Simulation summary

Ti3RuCu2 in P4/mmm, #123, neutral Vac_Ti center (next to 4 Cu and 4 Ru), 24-atom simulation cell / HSE06 / density of states within about 0.4 eV of the Fermi level 0.494 states/eV per atom / spin polarisation near the Fermi level -5.20 % / largest spin moment on one atom 1.157 μB
(110) HfZrMoIr surface in F-43m, #216, d_slab = 6.9 Å / r2SCAN+SOC / work function 4.4 eV
Ir3Pt2Pd in P-1 / r²SCAN / density of states within about 0.4 eV of the Fermi level 1.200 states/eV per atom
Mg4Sc5Al in P4/mmm, #123, Mn_Mg center (14-fold site), 1 of 16 replaced / r²SCAN / lattice constant a 3.529 Å / lattice constant c 17.65 Å / mean distance from the doped site to its 14 nearest neighbours 3.123 Å / change in volume per atom -1.789 %
ordered In0.625Al0.375P in Cm, #8, Ge_P center (site 1 of 8), 1 of 16 replaced / HSE06 / computed gap between filled and empty levels 0.000 eV
CuSiF6 in P-1, #2 / SevenNet-l3i5 (machine-learned potential) / bulk modulus 38 GPa
MgLaPd2Ge2 in P-3m1 / HSE06 / density of states within about 0.2 eV of the Fermi level 0.428 states/eV per atom
Sn2BiSbSe4S in Cm, #8 / PBEsol (remark: doubtful: the cell and its end members may not have kept one structure) / energy of mixing from Sn2BiSbSe5 and Sn2BiSbS5 in the Cm structure 9.720 meV/atom
PdAu3In2 in C2/m, #12 / HSE06 / density of states within about 0.4 eV of the Fermi level 0.260 states/eV per atom
ST12 Ge, Ta_Ge center (site 2 of 2), 2.08% Ta doping / r²SCAN / computed widest gap near the Fermi level 0.370 eV / computed gap between filled and empty levels 0.000 eV
(100) RbCuO2 surface in Cmcm, #63, d_slab = 12.1 Å / vdW-DF3-opt2 / ionization energy 3.7 eV
Co2Cu4Al in Cm, #8 / PBEsol / density of states within about 0.4 eV of the Fermi level 0.600 states/eV per atom / spin polarisation near the Fermi level -40.64 % / largest spin moment on one atom 1.657 μB
Ti2Co2Pd in P4/mbm, (101) surface, 7.9 Å film / PBEsol / surface energy 2.4 J/m²
PdGeBi in C2/m, #12 / r²SCAN / density of states within about 0.2 eV of the Fermi level 0.341 states/eV per atom
ordered SrSe0.25Te0.75 in Cmmm, #65 / AM05 / volume 35 Å³ per atom
Cu4Al in I4/m, (110) surface, 12.2 Å film / PBEsol / surface energy 2.0 J/m²
Pt12Pd3Ga in P4/mmm / vdW-DF2 / density of states within about 0.4 eV of the Fermi level 1.258 states/eV per atom
Mn3Co in I4/mmm, (100) surface, 5.2 Å film / MEAM (force field) / surface energy 1.7 J/m²
ScHf4N5 in R-3m, neutral Hf vacancy (site 1 of 2), 30-atom cell / PBEsol / density of states within about 0.4 eV of the Fermi level 0.230 states/eV per atom
Ba5Ga5Si in P-6m2, neutral Si interstitial, 33-atom cell, from the pure elements / N12 (remark: doubtful: it includes the strain energy of another functional's geometry) / formation energy 0.3 eV
Ta8Nb3 in C2/m, (100) surface, 7.7 Å film / PBEsol / work function 4.0 eV
CrCuAl2 in P4/mmm, #123, neutral Vac_Cr center, 32-atom simulation cell / r2SCAN+rVV10 / density of states within about 0.4 eV of the Fermi level 0.408 states/eV per atom / spin polarisation near the Fermi level 5.62 % / net spin moment of the cell 16.22 μB / largest spin moment on one atom 2.929 μB
C15 TiCo2, Al_Co center, 1 of 16 replaced / r²SCAN / density of states within about 0.4 eV of the Fermi level 1.302 states/eV per atom
(001) scheelite-type LuPO4 surface, d_slab = 11.0 Å / r²SCAN / ionization energy 7.6 eV